| Compound | Symmetry | Case | Functional | Remark | Result |
|---|---|---|---|---|---|
| ordered Cs1.25K0.75S0.5Se0.5 | Cm, No. 8 | uniaxial ε_[100] = +2.4%, ε_⊥ = 0 | r²SCAN | - | energy relative to the unstrained cell 1.588 meV/atom; uniaxial stress, positive in tension 0.472 GPa |
| La4S2TeSeH4 | C2/m, No. 12 | ε_biax = +2.4% in the (001) plane | r²SCAN | - | energy relative to the unstrained cell 10.89 meV/atom; mean in-plane stress, positive in tension 3.510 GPa |
| Mo3WO12 | Cm | -2.4% biaxial strain in the (001) plane | r²SCAN+SOC | - | energy relative to the unstrained cell 9.879 meV/atom; mean in-plane stress, positive in tension -5.079 GPa |
| NaCaLaF6 | P3, No. 143 | ε_biax = -3% in the (0001) plane | r²SCAN+SOC | - | energy relative to the unstrained cell 9.871 meV/atom; mean in-plane stress, positive in tension -4.069 GPa |
| chalcopyrite AgAlS2 | I-42d | +1.2% biaxial strain in the (110) plane | PET-OMat-S (machine-learned potential) | - | energy relative to the unstrained cell 1.878 meV/atom; mean in-plane stress, positive in tension 1.194 GPa |
| HgSe | Pnma, No. 62 | ε_biax = -2.25% in the (100) plane | rVV10 | - | energy relative to the unstrained cell 4.780 meV/atom; mean in-plane stress, positive in tension -1.142 GPa |
| Li2O | P42/mnm, No. 136 | under biaxial strain of -3.6% in the (110) plane, other dimensions fixed | PET-OMat-S (machine-learned potential) | - | energy relative to the unstrained cell 17.07 meV/atom; mean in-plane stress, positive in tension -8.621 GPa |
| ordered AlP0.2Sb0.8 | I-4, No. 82 | ε_biax = +2.4% in the (001) plane | PBEsol | - | energy relative to the unstrained cell 8.016 meV/atom; mean in-plane stress, positive in tension 1.934 GPa |
| ZrSn2Se4Te2 | P3m1, No. 156 | ε_biax = +0.75% in the (0001) plane | HSE06+D3(BJ) | - | energy relative to the unstrained cell 0.865 meV/atom; mean in-plane stress, positive in tension 0.783 GPa |
| WN2 | Fd-3m, No. 227 | ε_biax = +1.2% in the (001) plane | PET-OMAD-S (machine-learned potential) | - | energy relative to the unstrained cell 1.898 meV/atom; mean in-plane stress, positive in tension 1.002 GPa |
| Na2ZnSiS2Se2 | Fmm2, No. 42 | under biaxial strain of +2.4% in the (010) plane, other dimensions fixed | PET-OMAD-S (machine-learned potential) | - | energy relative to the unstrained cell 8.409 meV/atom; mean in-plane stress, positive in tension 2.203 GPa |
| TaMnIrAl | F-43m, No. 216 | +1.5% uniaxial deformation along [111] | LDA | - | energy relative to the unstrained cell 3.101 meV/atom; uniaxial stress, positive in tension 4.821 GPa |
| LiLa2AuO2Te2 | P-4m2 | +1.5% biaxial strain in the (001) plane, other dimensions held | r²SCAN | - | energy relative to the unstrained cell 5.086 meV/atom; mean in-plane stress, positive in tension 2.409 GPa |
| alpha-quartz SiO2 | - | uniaxial ε_[0001] = +1.5%, ε_⊥ = 0 | non-SCC DFTB (tight binding) | - | energy relative to the unstrained cell 0.586 meV/atom; uniaxial stress, positive in tension 1.017 GPa |
| monoclinic Ag2CO3 | - | under biaxial strain of +1.5% in the (010) plane, other dimensions fixed | PET-OMat-S+D3(BJ) (machine-learned potential) | - | energy relative to the unstrained cell 2.334 meV/atom; mean in-plane stress, positive in tension 1.893 GPa |
| IrO2 | P42/mnm, No. 136 | +1% uniaxial deformation along [100] | PET-OMAD-S (machine-learned potential) | - | energy relative to the unstrained cell 0.261 meV/atom; uniaxial stress, positive in tension 0.836 GPa |
| Ta5Pd2 | I4/mmm | +1.6% biaxial strain in the (001) plane | MACE-MPA-0 (machine-learned potential) | - | energy relative to the unstrained cell 7.522 meV/atom; mean in-plane stress, positive in tension 4.284 GPa |
| Cu2SiS3 | Cmc21, No. 36 | -2% uniaxial deformation along [100] | SevenNet-l3i5 (machine-learned potential) | - | energy relative to the unstrained cell 1.786 meV/atom; uniaxial stress, positive in tension -1.590 GPa |
| Mg4TeSe3 | Pm-3m | -1% biaxial strain in the (111) plane | r²SCAN | - | energy relative to the unstrained cell 1.868 meV/atom; mean in-plane stress, positive in tension -1.381 GPa |
| rocksalt YN | Fm-3m, No. 225 | +1.2% shear, axes [001] and [110] | MACE-MPA-0 (machine-learned potential) | - | energy relative to the unstrained cell 0.850 meV/atom; shear stress 1.528 GPa |
| IrIn6 | P4/mmm, No. 123 | under biaxial strain of +3% in the (110) plane, other dimensions fixed | r²SCAN | doubtful: two programs disagree under PBEsol | energy relative to the unstrained cell 14.50 meV/atom |
| CsAuF6 | R-3m | +0.5% biaxial strain in the (0001) plane | PBEsol | - | energy relative to the unstrained cell 0.080 meV/atom; mean in-plane stress, positive in tension 0.138 GPa |
| Cs2SrPb2Se4 | C2/m | -0.5% biaxial strain in the (001) plane | SevenNet-l3i5 (machine-learned potential) | - | energy relative to the unstrained cell 0.196 meV/atom; mean in-plane stress, positive in tension -0.163 GPa |
| NaLiCdO2 | P3m1 | -3% biaxial strain in the (11-20) plane | AM05 | - | energy relative to the unstrained cell 8.913 meV/atom; mean in-plane stress, positive in tension -3.900 GPa |
| CuIn2AsSe2 | I-4m2, No. 119 | ε_biax = -1.5% in the (001) plane | r²SCAN | - | energy relative to the unstrained cell 2.558 meV/atom; mean in-plane stress, positive in tension -1.081 GPa |
| RbMgBi | P4/nmm, No. 129 | under biaxial strain of -2.25% in the (110) plane, other dimensions fixed | LDA | - | energy relative to the unstrained cell 6.547 meV/atom; mean in-plane stress, positive in tension -1.498 GPa |
| 2H-AlP | - | ε_biax = -0.8% in the (0001) plane | PBEsol | - | energy relative to the unstrained cell 1.575 meV/atom; mean in-plane stress, positive in tension -1.544 GPa |
| ordered Cd0.5Hg0.25Zn0.25Se0.75S0.25 | Pmm2, No. 25 | under biaxial strain of +2.4% in the (001) plane, other dimensions fixed | SCAN+rVV10 | doubtful: the cell isn't fully relaxed | energy relative to the unstrained cell 10.46 meV/atom; mean in-plane stress, positive in tension 2.743 GPa |
| ordered BaS0.2Se0.8 | Immm, No. 71 | uniaxial ε_[010] = +2.4%, ε_⊥ = 0 | PET-OMat-S (machine-learned potential) | - | energy relative to the unstrained cell 4.738 meV/atom; uniaxial stress, positive in tension 1.640 GPa |
| InAl2BN4 | P-42m | +3% biaxial strain in the (001) plane, other dimensions held | PBEsol | - | energy relative to the unstrained cell 25.16 meV/atom; mean in-plane stress, positive in tension 12.71 GPa |
| ordered Mg0.4Cd0.4Hg0.2Se0.2Te0.8 | Cm, No. 8 | under biaxial strain of -3% in the (010) plane, other dimensions fixed | r²SCAN | - | energy relative to the unstrained cell 18.20 meV/atom; mean in-plane stress, positive in tension -3.094 GPa |
| FrGaO2 | I-42d | -1.2% biaxial strain in the (001) plane | PBEsol | - | energy relative to the unstrained cell 1.339 meV/atom; mean in-plane stress, positive in tension -0.992 GPa |